| compound | space group | functional | remark | net moment [μB/atom] |
|---|---|---|---|---|
| Hf1 Mo1 Ti1 | P3m1 | r2SCAN meta-GGA | the magnetic order is undecided | 0.00 |
| Ba32 F15 Li1 O48 Y16 | Cm | r2SCAN meta-GGA | - | 0.00 |
| Mg1 Ni1 O2 | R-3m | r2SCAN+U | the magnetic order is undecided | 0.50 |
| Ce7Y2Pt2Pa2O24 | Imm2 | r2SCAN meta-GGA | - | 0.00 |
| Ba15 O48 Sn15 Sr1 Th1 | P1 | B3LYP | - | 0.00 |
| FeIr2Zn | P-6m2 | r2SCAN meta-GGA | - | 0.00 |
| Co12 Ir23 Zn13 | P3m1 | r2SCAN meta-GGA | the magnetic order is undecided | 0.00 |
| Cu1 Ni3 Zn4 | P4/mmm | r2SCAN meta-GGA | - | 0.00 |
| In2 Mg1 P4 S12 | P2 | r2SCAN+rVV10 | - | 0.00 |
| Lu2 N1 | P-6m2 | r2SCAN meta-GGA | the magnetic order is undecided | 0.14 |
| Ba1 Ga2 Te4 | P422 | r2SCAN+rVV10 | - | 0.00 |
| Ba3 Pt1 Se1 | P3m1 | r2SCAN+rVV10 | the magnetic order is undecided | 0.04 |
| Mn2 O5 Ti1 | Cmcm | HSE06 hybrid DFT | - | 0.00 |
| Na4RhH4F | I4/m | r2SCAN meta-GGA | - | 0.00 |
| Ge2 Y1 Zr1 | Pbcm | r2SCAN+rVV10 | - | 0.00 |
| SrCaIr4 | P-3m1 | r2SCAN meta-GGA | - | 0.00 |
| Ti4MoCo3 | P4/mmm | r2SCAN meta-GGA | the magnetic order is undecided | 0.26 |
| Na2Al2Te3S | Cmcm | r2SCAN meta-GGA | - | 0.00 |
| Cu3 Rh8 | R-3m | r2SCAN meta-GGA | - | 0.00 |
| Ce1 La1 N3 | Cmcm | r2SCAN meta-GGA | - | 0.00 |
| Hf1 Ni2 Y1 | Amm2 | r2SCAN meta-GGA | - | 0.00 |
| Ga1 Ni2 Pt1 | Cmcm | r2SCAN meta-GGA | the magnetic order is undecided | 0.00 |
| LaIrSi3 | I4mm | r2SCAN meta-GGA | - | 0.00 |
| Dy1 S3 Sc1 | Pnma | r2SCAN+rVV10 | 4f moments left out | 0.00 |